crystal, case, theory, remark, result
cyclo[C(CCH2)CCHCHCH]* on Co/Si-terminated CoSi2(110), -, rev-vdW-DF2, this method missed its lab check, "E_f (vs. CH4(g), H2(g)) 7.42 eV"
the reaction HCOOH* → HCO* + OH* on Mo(110) precovered with 10.7 CO per nm², 1.12 nm² cell, RPBE//rev-vdW-DF2, "the barrier may be too high, as the path starts above the reactants' lowest state", "Ea of the reverse step, with the products adsorbed apart as the reference 1.51 eV; transition-state destabilisation relative to the clean surface, both energies referenced to the gas (positive = less stable) 2.42 eV"